According to r²SCAN on HSE06 geometries, a nearest-neighbor Ge_Ga–O_i pair in monoclinic gallium sesquioxide (charge 0, spin 1/2, on the Ga site with 4 O at a mean 1.84 Å, about C1 symmetry, nucleus: O with 1 Ge at 1.88 Å, 1 Ga at 1.99 Å and 1 O at 2.00 Å, part of the defect and with the most spin) (remark: this charge is never the stable one) has a ¹⁷O nuclear quadrupole coupling e²Qq/h of -9.07 MHz and a Voronoi spin population of the atom of 0.583 electrons.